Simulation summary

Within r2SCAN + Boltzmann transport with a constant mean free path, Li5Sn2 (R-3m, No. 166) (after r2SCAN structural relaxation) (remark: not checked against measurements) is found to have a transverse orbital magnetoresistance ratio averaged over three axes for field times mean free path of 100 T nm of 0.57 %, a transverse orbital magnetoresistance ratio averaged over three axes for field times mean free path of 1000 T nm of 20 %, a longitudinal orbital MR (three-axis average, field × mean free path = 100 T nm) of 0.34 % and a longitudinal orbital MR (three-axis average, field × mean free path = 1000 T nm) of 15 %.

Within HSE06 (relaxed in HSE06), O_i in a-Ga-Zn-O (Ga:Zn = 2:1) (at a site where it rests at charge 0 as a peroxide ion, with O bonded to Ga at 1.92 Å, Zn at 1.96 Å, and O bonded to Ga at 1.87 Å, Fermi level at the conduction band minimum, against ½O2) (remark: a learned potential made the glass; not checked against measurements, and a related check on crystals missed; one site in one model; a lower form of another sort isn't counted) is found to have a formation energy in charge state -1 of -0.34 eV.